DFT results

Crystal	Symmetry	Functional	Result
CaAuAl6	P4/mmm	DFT-r2SCAN	elastic constant C11 144 GPa; elastic constant C12 28.2 GPa; elastic constant C13 60.5 GPa; elastic constant C33 139 GPa; elastic constant C44 55.7 GPa; elastic constant C66 34.6 GPa
C₄H₅AgN₄S₂	P-1, No. 2	r²SCAN+rVV10	elastic constant C45 -0.7 GPa; elastic constant C46 -0.3 GPa; elastic constant C56 -3.8 GPa
Fe₄Ni₃Si	Immm, No. 71	DFT-r2SCAN	elastic constant C11 268 GPa; elastic constant C12 189 GPa; elastic constant C13 130 GPa; elastic constant C22 241 GPa; elastic constant C23 154 GPa; elastic constant C33 240 GPa
TlC₃H₂S	P-1, No. 2	DFT-r2SCAN	elastic constant C45 1.8 GPa; elastic constant C46 0.4 GPa; elastic constant C56 -0.3 GPa
CaYIn₂	P4/mmm, No. 123	DFT-r2SCAN	elastic constant C11 63.8 GPa; elastic constant C12 41.2 GPa; elastic constant C13 41.4 GPa; elastic constant C33 60.4 GPa; elastic constant C44 44.1 GPa; elastic constant C66 47.9 GPa
GeV₃O₉	Cc, No. 9	r²SCAN+U	elastic constant C46 1.4 GPa
C₁₄H₈CuN₈	Cc, No. 9	r²SCAN+rVV10	elastic constant C11 29.0 GPa; elastic constant C12 16.6 GPa; elastic constant C13 12.7 GPa; elastic constant C22 26.1 GPa; elastic constant C23 12.5 GPa; elastic constant C33 16.7 GPa
CaPd₂In₂	P2₁/m, No. 11	DFT-r2SCAN	elastic constant C11 160 GPa; elastic constant C12 62.7 GPa; elastic constant C13 56.4 GPa; elastic constant C22 124 GPa; elastic constant C23 50.7 GPa; elastic constant C33 95.0 GPa
Mn₃Co₄Si	I4/mmm, No. 139	DFT-r2SCAN	elastic constant C11 410 GPa; elastic constant C12 86.5 GPa; elastic constant C13 164 GPa; elastic constant C33 328 GPa; elastic constant C44 169 GPa; elastic constant C66 86.4 GPa
ScRu₃Ga₂	Cmmm, No. 65	DFT-r2SCAN	elastic constant C11 294 GPa; elastic constant C12 125 GPa; elastic constant C13 127 GPa; elastic constant C22 315 GPa; elastic constant C23 147 GPa; elastic constant C33 284 GPa
CaZnSi₃O₈	P-1, No. 2	DFT-r2SCAN	elastic constant C44 46.0 GPa; elastic constant C55 32.6 GPa; elastic constant C66 36.1 GPa; elastic constant C14 -1.6 GPa; elastic constant C15 -17.1 GPa; elastic constant C16 -7.2 GPa
AgB₂AsO₆	C2/c, No. 15	r²SCAN+rVV10	elastic constant C46 -7.2 GPa